First-principles data

We ran PBEsol on Pb2TeS (P4/mmm) (+3.6% shear strain between [110] and [001]) and found that its strain energy per atom is 1.754 meV/atom and its σ_shear is 0.553 GPa.
We ran MACE-MPA-0 (machine-learned potential) on monoclinic In2SiGeO7 (Cm) (+1.6% [001] uniaxial strain) and found that its strain energy per atom is 1.311 meV/atom and its tension-positive uniaxial stress is 2.058 GPa.
We ran PET-OMAD-S+D3(BJ) (machine-learned potential) on monoclinic Ge5SiP6 (Cm) (+1.2% [100] uniaxial strain) and found that its strain energy per atom is 0.395 meV/atom and its tension-positive uniaxial stress is 0.578 GPa.
We ran MEAM (force field) on orthorhombic intermetallic Fe3Co5 (Pmm2) (-0.8% isotropic strain within the (010) plane) and found that its strain energy per atom is 1.700 meV/atom and its half-trace of the in-plane stress tensor (compression negative) is -2.823 GPa.